Simulation summary

molybdenum (110) substrate carrying an adsorbed layer of atomic phosphorus, 1.12 nm² cell; optB88-vdW//rev-vdW-DF2 (remark: at best metastable in rev-vdW-DF2); average formation energy per adsorbate at a coverage of 16.9 nm⁻², relative to gas-phase PH3 and H2 -0.96 eV
Ni* on Ni/Si-terminated NiSi(111), 1.16 nm² cell; r2SCAN+rVV10//rev-vdW-DF2 (remark: not checked against measurements; the surface itself rearranges; lies above a mixture of thinner and denser layers in rev-vdW-DF2; may be far too high, as forms that rebuild the surface were set aside); average formation energy per adsorbate with respect to solid Ni, 13.0 adsorbates/nm² -0.02 eV